Calculated properties

With PBEsol ΔSCF on HSE06 geometries, we obtain for an O atom (bonded to 1 Ga at 1.85 Å and 3 Zn at 2.06 to 2.18 Å; 4.9 Å from the defect's centre; 5.9 Å into the amorphous InGaZn4O7 from the other interface) at an O vacancy (charge +2; 5.5 Å into the amorphous InGaZn4O7 from the interface) in a stack of amorphous HfO2 on an amorphous InGaZn4O7 substrate (remark: atoms' shifts narrowly missed their lab check; one small model of the interface; includes a wider rearrangement of the stack) a core-level O 1s binding-energy shift (relative to the same atom without the defect) of 0.60 eV, an initial-state part of the O 1s shift (relative to the same atom without the defect) of 0.75 eV and a final-state (screening) part of the O 1s shift (relative to the same atom without the defect) of -0.15 eV.
With all-electron r2SCAN ΔSCF on r2SCAN+rVV10 geometries, we obtain for an O atom (bonded to V) of gaseous trichlorooxovanadium (VOCl3) (isolated molecule) (remark: its lab check passed, but lacked some of these elements) a core-level O 1s binding-energy shift (relative to O bonded to 2 H in gaseous H2O) of -1.40 eV.
Calculations on an added O atom (bonded to 1 Pt at 2.00 Å and 2 Hf at 2.06 to 2.07 Å; 1.9 Å into the monoclinic HfO2(010) from the electrode's outer plane) at interstitial O (1.9 Å into the monoclinic HfO2(010) from the electrode's outer plane) in a stack of monoclinic HfO2(010) between platinum(111) electrodes with r2SCAN ΔSCF (remark: atoms' shifts narrowly missed their lab check; one small model of the interface; the shift's zero is unsure by a few tenths of an eV) yield a core-level O 1s binding-energy shift (relative to the mean line 3 to 5.5 Å from the metal in the monoclinic HfO2(010) without the defect) of -0.83 eV.
Calculations on an O atom (of a hydroxyl; neighbours In at 2.24 Å (which has 6 O), In at 2.40 Å (6 O), In at 2.47 Å (6 O); H at 0.977 Å; 0.98 Å from the defect) at interstitial H (charge +1; as a hydroxyl; nearest metals In at 2.4 Å, In at 2.6 Å, In at 2.6 Å, In at 2.8 Å and In at 2.9 Å) in amorphous In-Ga oxide (In:Ga = 3:1) with LAK ΔSCF on r2SCAN geometries (remark: a learned potential made the glass; without the cell's charged background, about 0.2 eV higher per unit of positive charge) yield a core-level O 1s binding-energy shift (relative to its element's mean in the defect-free film) of 1.47 eV.
Calculations on an O atom (bonded to 2 Al at 1.69 to 1.70 Å with an angle of 137°; 3.1 Å from the defect's centre; 1.4 Å into the amorphous Al2O3 from the interface) at an O vacancy (charge 0; 1.0 Å into the amorphous Al2O3 from the interface) in a stack of As-terminated In0.5Ga0.5As(001) capped with Al2O3 with r2SCAN ΔSCF on HSE06 geometries (remark: atoms' shifts narrowly missed their lab check; one small model of the interface; the alloy is an ordered stand-in; includes a wider rearrangement of the stack) yield a core-level O 1s binding-energy shift (relative to the mean line inside the amorphous Al2O3 without the defect) of -2.13 eV.
Calculations on an O atom (of a hydroxyl; neighbours Ga at 1.91 Å (which has 4 O), Zn at 2.06 Å (4 O), Zn at 2.15 Å (4 O); H at 0.980 Å; 0.98 Å from the defect) at interstitial H (charge -1; as a hydroxyl; nearest metals Ga at 2.4 Å, Zn at 2.4 Å, Zn at 2.5 Å, Zn at 2.6 Å and Zn at 2.7 Å) in amorphous ternary oxide containing gallium and zinc in a mole ratio of 1 to 2 with LAK ΔSCF on r2SCAN geometries (remark: a learned potential made the glass; metals trap two of the electrons, and in HSE06 such forms are almost never as stable as charge +1; without the cell's charged background, about 0.2 eV higher per unit of positive charge) yield a core-level O 1s binding-energy shift (relative to its element's mean in the defect-free film) of 1.96 eV.
Calculations on the Zn_In–Zn_In complex in bixbyite In2O3 (charge 0, on the In site with 6 O at 2.13 to 2.23 Å, atom: O with 1 O at 1.52 Å, 1 Zn at 2.06 Å and 2 In at 2.43 to 2.45 Å, 2.1 Å from the defect) with PBEsol ΔSCF on r2SCAN geometries (remark: such values missed their lab check; less sure, as charge may have moved towards the hole) yield a core-level O 1s binding-energy shift (relative to the perfect crystal) of 1.88 eV.
With HSE06 ΔSCF on HSE06+D3(BJ) geometries, we obtain for an O atom (bonded to 3 Hf at 2.03 to 2.19 Å; 4.4 Å from the defect's centre; 6.6 Å into the amorphous HfO2 from the interface) at an O vacancy (charge +2; 5.1 Å into the amorphous HfO2 from the interface) in a stack of a-HfO2/ML-MoS2 (remark: atoms' shifts narrowly missed their lab check; one small model of the interface; includes a wider rearrangement of the stack) a core-level O 1s binding-energy shift (relative to the mean line inside the amorphous HfO2 without the defect) of 0.44 eV.
With PBEsol ΔSCF on r2SCAN geometries, we obtain for an O atom (bonded to 1 Si at 1.58 Å and 1 La at 2.25 Å with an angle of 110°; bonded to the added La; 3.5 Å into the amorphous SiO2 from the electrode's outer plane) at La on Si's site (2.8 Å into the amorphous SiO2 from the electrode's outer plane) in a stack of amorphous SiO2 between Ru(0001) electrodes with 1.1 more O per nm² (remark: atoms' shifts narrowly missed their lab check; one small model of the interface; the shift's zero is unsure by a few tenths of an eV) a core-level O 1s binding-energy shift (relative to the mean line 3 to 5.5 Å from the metal in the amorphous SiO2 without the defect) of -2.00 eV, an initial-state part of the O 1s shift (relative to the mean line 3 to 5.5 Å from the metal in the amorphous SiO2 without the defect) of -1.51 eV and a final-state (screening) part of the O 1s shift (relative to the mean line 3 to 5.5 Å from the metal in the amorphous SiO2 without the defect) of -0.49 eV.
Calculations on the F_O–V_La complex in rhombohedral AlLaO3 (charge -2, atom: O with 2 Al at 1.86 to 1.87 Å and 3 La at 2.53 to 2.66 Å, 2.7 Å from the defect) with HSE06 ΔSCF on r2SCAN geometries (remark: such values missed their lab check) yield a core-level O 1s binding-energy shift (relative to the perfect crystal) of -0.47 eV.
With r2SCAN ΔSCF on r2SCAN+rVV10 geometries, we obtain for an O atom (in O3Ru; bonded to Ru, and to 2 Al of the surface; one of 2 alike) of reacted RuO4 (split into O3Ru (on Al) and O (on Al)) on adsorbate-free Al (111) facet (coverage 0.91 per nm²) (remark: not checked against measurements; other products may be lower) a core-level O 1s binding-energy shift (relative to O bonded to Ru in gaseous RuO4, after adding the adsorbate-free surface's work function) of -4.51 eV, an initial-state part of the O 1s shift (relative to O bonded to Ru in gaseous RuO4, after adding the adsorbate-free surface's work function) of -2.11 eV and a final-state (screening) part of the O 1s shift (relative to O bonded to Ru in gaseous RuO4, after adding the adsorbate-free surface's work function) of -2.40 eV.
Calculations on an O atom (neighbours Ga at 1.90 Å (which has 5 O), Ga at 1.90 Å (5 O), Ga at 1.95 Å (6 O)) in amorphous Ga2O3 (defect-free, quenched sample 8) with r2SCAN ΔSCF (remark: not checked against measurements; a learned potential made the glass) yield a core-level O 1s binding-energy shift (relative to its element's mean in the defect-free film) of -0.55 eV.
Calculations on a hydroxyl's O at interstitial H (charge -1; with two electrons trapped on metals) in amorphous ternary oxide containing indium and gallium in a mole ratio of 1 to 5 with LAK ΔSCF on r2SCAN geometries (remark: a learned potential made the glass; without the cell's charged background, about 0.2 eV higher per unit of positive charge; some sites may ionize in a larger cell; some sites aren't minima in HSE06; most sites include a lasting rearrangement of the glass; most sites are probably less stable than at charge +1) yield a core-level O 1s binding-energy shift (relative to its element's mean in the defect-free film, mean over 33 sites) of 0.94 eV, a core-level O 1s binding-energy shift (relative to its element's mean in the defect-free film, lowest of 33 sites) of 0.23 eV, a core-level O 1s binding-energy shift (relative to its element's mean in the defect-free film, highest of 33 sites) of 2.08 eV, a core-level O 1s binding-energy shift (relative to its element's mean in the defect-free film, mean over the 11 sites where it's bonded to 2 Ga) of 1.08 eV, a core-level O 1s binding-energy shift (relative to its element's mean in the defect-free film, mean over the 4 sites where it's bonded to 3 Ga) of 1.28 eV and a core-level O 1s binding-energy shift (relative to its element's mean in the defect-free film, mean over the 12 sites where it's bonded to 1 In and 1 Ga) of 0.72 eV.
With HSE06 ΔSCF on r2SCAN geometries, we obtain for an O atom (neighbours Zn at 1.96 Å (which has 4 O), Zn at 1.97 Å (4 O), Zn at 2.04 Å (4 O), Zn at 2.05 Å (4 O)) in amorphous ternary oxide containing gallium and zinc in a mole ratio of 1 to 5 (defect-free, quenched sample 6) (remark: not checked against measurements; a learned potential made the glass) a core-level O 1s binding-energy shift (relative to its element's mean in the defect-free film) of 0.45 eV.
Calculations on an O atom (of a hydroxyl; neighbours Zn at 2.02 Å (which has 5 O), In at 2.19 Å (6 O), In at 2.56 Å (5 O); H at 0.981 Å; 0.98 Å from the defect) at two interstitial H from a split H2 (charge 0; as one H on metal and a hydroxyl; the metals nearest to either H are In at 1.7 Å, Zn at 2.5 Å, Ga at 2.6 Å, In at 2.6 Å and Ga at 3.0 Å) in a-In–Ga–Zn–O with cation ratio In:Ga:Zn = 2:1:1 with LAK ΔSCF on r2SCAN geometries (remark: a learned potential made the glass; the structure isn't a minimum in HSE06) yield a core-level O 1s binding-energy shift (relative to its element's mean in the defect-free film) of 1.62 eV.
With HSE06 ΔSCF on r2SCAN geometries, we obtain for the Ca_Al–F_O complex in sapphire (Al2O3) (charge 0, atom: O with 3 Al at 1.78 to 1.92 Å and 1 Ca at 2.06 Å, 2.1 Å from the defect) (remark: such values missed their lab check) a core-level O 1s binding-energy shift (relative to the perfect crystal) of -0.70 eV.
Calculations on an added O atom (bonded to 1 O at 1.47 Å, 2 Zn at 2.06 to 2.13 Å and 1 Hf at 2.17 Å; 0.4 Å into the amorphous In3GaZn2O8 from the interface) at interstitial O (charge 0; 0.4 Å into the amorphous In3GaZn2O8 from the interface) in a stack of amorphous HfO2 on an amorphous In3GaZn2O8 substrate with PBEsol ΔSCF on HSE06 geometries (remark: atoms' shifts narrowly missed their lab check; one small model of the interface) yield a core-level O 1s binding-energy shift (relative to the mean line inside the amorphous In3GaZn2O8 without the defect) of 1.73 eV, an initial-state part of the O 1s shift (relative to the mean line inside the amorphous In3GaZn2O8 without the defect) of 1.60 eV and a final-state (screening) part of the O 1s shift (relative to the mean line inside the amorphous In3GaZn2O8 without the defect) of 0.13 eV.
With HSE06 ΔSCF on r2SCAN geometries, we obtain for Ti on Zr's site next to interstitial O in monoclinic ZrO2 (P21/c) (charge +2, atom: O with 2 O at 1.46 to 1.48 Å, 1 Ti at 2.22 Å and 1 Zr at 2.69 Å, part of the defect) (remark: such values missed their lab check) a core-level O 1s binding-energy shift (relative to the mean over O's sites in the perfect crystal) of 5.90 eV.
Calculations on an O atom (bonded to H and O; one of 2 alike) of gaseous hydrogen peroxide (H2O2) (isolated molecule) with CCSD(T) with a fixed core hole on r2SCAN+rVV10 geometries yield a core-level O 1s binding-energy shift (relative to O bonded to 2 H in gaseous H2O) of 1.02 eV.
With r2SCAN ΔSCF on HSE06 geometries, we obtain for an O atom (bonded to 1 Ga at 1.99 Å, 2 Zn at 2.03 to 2.04 Å and 1 Sn at 2.17 Å; bonded to the added Sn; 2.4 Å into the amorphous InGaZnO4 from the interface) at Sn on Ga's site with added H (charge +2; 2.0 Å into the amorphous InGaZnO4 from the interface) in a stack of amorphous Al2O3 on an amorphous InGaZnO4 substrate (remark: atoms' shifts narrowly missed their lab check; one small model of the interface; includes a wider rearrangement of the stack) a core-level O 1s binding-energy shift (relative to the mean line inside the amorphous InGaZnO4 without the defect) of 0.56 eV.
Calculations on the Ba_Hf–H_i complex in monoclinic HfO2 (charge -3, on the O site with 3 Hf at 2.04 to 2.14 Å, atom: O with 2 Hf at 1.96 to 2.05 Å, 2 O at 2.37 to 2.51 Å and 1 Ba at 2.45 Å, part of the defect) with HSE06 ΔSCF on r2SCAN geometries (remark: such values missed their lab check) yield a core-level O 1s binding-energy shift (relative to the mean over O's sites in the perfect crystal) of -1.83 eV.
With LAK ΔSCF on r2SCAN geometries, we obtain for an O atom (neighbours In at 2.09 Å (which has 6 O), In at 2.21 Å (5 O), In at 2.22 Å (6 O), Zn at 2.37 Å (5 O); 2.62 Å from the defect) at an O vacancy with one H 2.2 Å away (charge -1; as H on metal; the missing O was bonded to 2 In and 1 Zn; the metals nearest to the vacant site are In at 1.6 Å, Zn at 1.7 Å, In at 2.4 Å, Ga at 3.3 Å and In at 3.5 Å) in a-In–Ga–Zn–O with cation ratio In:Ga:Zn = 3:1:1 (remark: not checked against measurements; a learned potential made the glass; it may ionize in a larger cell; metals trap two of the electrons, and in HSE06 such forms are almost never as stable as charge +1; without the cell's charged background, about 0.2 eV higher per unit of positive charge) a core-level O 1s binding-energy shift (relative to its element's mean in the defect-free film) of -0.66 eV.
With PBEsol ΔSCF on HSE06 geometries, we obtain for an O atom (bonded to 2 Si at 1.62 Å with an angle of 138°; 3.3 Å from the defect's centre; 0.3 Å into the amorphous HfO2 from the SiO2/HfO2 interface nearest the channel's lower face) at interstitial H (charge +1; 1.2 Å into the amorphous HfO2 from the SiO2/HfO2 interface nearest the channel's lower face) in a stack of HfO2/SiO2 bilayer on (110) silicon (remark: atoms' shifts narrowly missed their lab check; one small model of the interface; includes this model's interface dipole) a core-level O 1s binding-energy shift (relative to the mean line inside the amorphous SiO2 on the channel's upper face without the defect) of 0.28 eV, an initial-state part of the O 1s shift (relative to the mean line inside the amorphous SiO2 on the channel's upper face without the defect) of 0.21 eV and a final-state (screening) part of the O 1s shift (relative to the mean line inside the amorphous SiO2 on the channel's upper face without the defect) of 0.07 eV.
With r2SCAN ΔSCF on HSE06 geometries, we obtain for an O atom (bonded to 2 Si at 1.61 to 1.65 Å with an angle of 148°; 2.2 Å from the defect's centre; 1.1 Å into the amorphous SiO2 from the Si/SiO2 interface at the channel's upper face) at an O vacancy (charge 0; 0.1 Å into the amorphous SiO2 from the Si/SiO2 interface at the channel's upper face) in a stack of Hf0.5Zr0.5O2/SiO2 bilayer on (001) silicon (remark: atoms' shifts narrowly missed their lab check; one small model of the interface) a core-level O 1s binding-energy shift (relative to the same atom without the defect) of -0.08 eV.
Calculations on a surface O atom (bonded to 3 La, and to Al of the adsorbate; 0.3 Å below the adsorbate-free surface's top heavy atom) beside the adsorbed product of the step O-AlCl2* + H2O → O-AlCl(OH)* + HCl (earlier: AlCl3 monomer binds at O-H and loses Cl as HCl) on hydroxylated hexagonal La2O3(0001) with a surface OH concentration of 10.0 × 10¹⁴ cm⁻² (coverage 0.83 per nm²) with PBEsol ΔSCF on r2SCAN+rVV10 geometries (remark: its lab check passed, but had no case like this; one of several forms of this termination; the surface is metastable, as it has a lower form; the substrate's O line converged slowly; the product may have lower forms; a little less sure, as it converged slowly) yield a core-level O 1s binding-energy shift (relative to the substrate's own line) of 0.66 eV.
Calculations on an O atom (bonded to 3 Si at 1.71 to 1.90 Å; 2.3 Å from the defect's centre; 0.5 Å into the 4H-SiC from the interface) at a Si vacancy (charge +2; 2.2 Å into the 4H-SiC from the interface) in a stack of SiO2/4H-SiC(11-20) with HSE06 ΔSCF (remark: atoms' shifts narrowly missed their lab check; one small model of the interface; includes a wider rearrangement of the stack; atoms move off their sites) yield a core-level O 1s binding-energy shift (relative to the same atom without the defect) of 2.42 eV.
With LAK ΔSCF on r2SCAN geometries, we obtain for an O atom (bonded to 2 Hf at 1.90 to 1.95 Å with an angle of 140°; 2.5 Å from the defect's centre; 2.7 Å into the monoclinic HfO2(001) from the electrode's outer plane) at an O vacancy (1.9 Å into the monoclinic HfO2(001) from the electrode's outer plane) in a stack of monoclinic HfO2(001) sandwiched between TaN(001) electrodes (remark: atoms' shifts narrowly missed their lab check; one small model of the interface; the stack has a lower, rebuilt form; atoms move off their sites) a core-level O 1s binding-energy shift (relative to the same atom without the defect) of -0.38 eV.
Calculations on an O atom (bonded to H and C; donating an H bond to O) of intact adsorbed hexafluoroacetylacetone (enol) on wurtzite ZnO(10-10) fluorinated to 11.9 F/nm² (coverage 0.75 per nm²) with r2SCAN ΔSCF on r2SCAN+rVV10 geometries (remark: not checked against measurements; the surface is metastable, as it has a lower form; at best metastable, as a reacted form is lower; a bond of the surface opens; less sure, as electrons probably drifted into a level that the hole pulls down) yield a core-level O 1s binding-energy shift (relative to O bonded to H and C in gaseous Hhfac) of 0.45 eV and a final-state (screening) part of the O 1s shift (relative to O bonded to H and C in gaseous Hhfac) of -1.06 eV.
Calculations on an O atom (bonded to 1 Al at 1.81 Å and 2 Hf at 2.16 to 2.33 Å; bonded to the added Al; 1.9 Å into the monoclinic HfO2 from the interface) at an O vacancy with 2 Al in place of 2 Hf beside it (charge 0; 1.3 Å into the monoclinic HfO2 from the interface) in a stack of monoclinic HfO2(001)/amorphous SiO2 stack with r2SCAN ΔSCF on HSE06 geometries (remark: atoms' shifts narrowly missed their lab check; one small model of the interface) yield a core-level O 1s binding-energy shift (relative to the mean line inside the monoclinic HfO2 without the defect) of -0.43 eV.
With PBEsol ΔSCF on HSE06 geometries, we obtain for an O atom (bonded to 1 Si at 1.66 Å, 1 Ga at 1.89 Å and 1 Zn at 1.99 Å; bonded to the added Si; 4.6 Å into the amorphous InGaZnO4 from the interface) at Si on Ga's site with added H (charge +2; 2.6 Å into the amorphous InGaZnO4 from the interface) in a stack of amorphous HfO2 on amorphous InGaZnO4 (remark: atoms' shifts narrowly missed their lab check; one small model of the interface; includes a wider rearrangement of the stack) a core-level O 1s binding-energy shift (relative to the same atom without the defect) of 1.66 eV, an initial-state part of the O 1s shift (relative to the same atom without the defect) of 1.05 eV and a final-state (screening) part of the O 1s shift (relative to the same atom without the defect) of 0.61 eV.
With PBEsol ΔSCF on HSE06 geometries, we obtain for an O atom (bonded to 3 Zn at 1.84 to 2.28 Å and 1 In at 2.20 Å; 2.6 Å from the defect's centre; 2.8 Å into the amorphous InGaZn4O7 from the interface) at an O vacancy (charge +2; 2.2 Å into the amorphous InGaZn4O7 from the interface) in a stack of amorphous Al2O3 on an amorphous InGaZn4O7 substrate (remark: atoms' shifts narrowly missed their lab check; one small model of the interface) a core-level O 1s binding-energy shift (relative to the mean line inside the amorphous InGaZn4O7 without the defect) of 0.65 eV, an initial-state part of the O 1s shift (relative to the mean line inside the amorphous InGaZn4O7 without the defect) of 0.56 eV and a final-state (screening) part of the O 1s shift (relative to the mean line inside the amorphous InGaZn4O7 without the defect) of 0.09 eV.
With r2SCAN ΔSCF, we obtain for an O atom (neighbours Ga at 1.80 Å (which has 4 O), Ga at 1.86 Å (4 O), Ga at 2.27 Å (4 O); 2.59 Å from the defect) at an O vacancy (charge 0; the missing O was bonded to 2 In and 1 Ga; nearest metals Ga at 1.4 Å, In at 2.0 Å, In at 2.0 Å, Ga at 3.1 Å and Zn at 3.1 Å) in a-InGaZnO4 at a low density of 4.75 g/cm³ (remark: not checked against measurements; a learned potential made the glass) a core-level O 1s binding-energy shift (relative to its element's mean in the defect-free film) of -0.14 eV.